According to transition-state theory on r²SCAN+rVV10, the reaction Si-H + HF → Si-F + H2 of one molecule with one Si-H bond in hydrogenated silicon nitride glass (SiN:H, H atomic fraction 20%) represented by Si44N62H26 (one bond (1.47 Å) selected as representative, nearest neighbors of the attacked Si: H 1.47 Å, N 1.72 Å, N 1.75 Å, N 1.85 Å, leaving H bonded to 1 Si) (remark: not checked against measurements; the glass is a bond-switching model; other bonds change too; may be several orders of magnitude too high; no tunnelling or back reaction) has a log10 of the rate constant in s⁻¹ (once the molecule is beside the bond, 25 °C) of -8.7 and a log10 of the rate per bond in s⁻¹ (in equilibrium with the gas at 1 bar, 25 °C) of -14.1.
At the BEEF-vdW + harmonic transition-state theory on rescaled rev-vdW-DF2 geometries and vibrations level, outward diffusion of H at the Nb(110) surface (1.6 H atoms/nm², from its most stable site up to 2.15 Å deep to that on the surface, no tunneling) shows a log10 of the rate constant in s⁻¹ (200 °C) of 11.3, a log10 of the rate constant in s⁻¹ (300 °C) of 11.7 and a log10 of the rate constant in s⁻¹ (400 °C) of 11.9.